Calculated properties

When Cr4Ge2O9Cl2 (P321) is calculated with r2SCAN+U+rVV10, the bulk modulus is 36 GPa.
We ran r2SCAN+U on GdCu3Al4O12 (Im-3) and found that its bulk modulus is 231 GPa.
When Sr4Al6WO16 (I-43m) is calculated with r²SCAN, the bulk modulus is 86 GPa.
When cadmium metaarsenate (P63/mcm) is calculated with r2SCAN+rVV10, the bulk modulus is 158 GPa.
When SrLaNiCu2 (Cmcm) is calculated with r²SCAN, the bulk modulus is 56 GPa.
When Li4Ca4Si2S5 (R-3m) is calculated with r²SCAN, the bulk modulus is 56 GPa.
When RbBaTaO4 (P4/nmm) is calculated with r²SCAN, the bulk modulus is 91 GPa.
When Li4C24O15N4H24Te (P1) is calculated with r2SCAN+D4, the bulk modulus is 22 GPa.
When α-BaZn2As2 is calculated with r2SCAN+rVV10, the bulk modulus is 62 GPa.
We ran r²SCAN on CdZn3In4Ge4N12 (P1) and found that its bulk modulus is 161 GPa.
We ran r2SCAN+rVV10 on Ca5Bi2I4 (P2/m) and found that its bulk modulus is 20 GPa.
We ran r²SCAN on CsHf12B16Bi7 (P3m1) and found that its bulk modulus is 53 GPa.
When SnSi9 (P-1) is calculated with r2SCAN+rVV10, the bulk modulus is 91 GPa.
When Ca3Ho3MnBi2 (P-62m) is calculated with r²SCAN, the bulk modulus is 42 GPa.
When Rh5Ge3 (P-3m1) is calculated with r²SCAN, the bulk modulus is 157 GPa.
When Ba4Ti6O13N (I4/mmm) is calculated with r²SCAN, the bulk modulus is 154 GPa.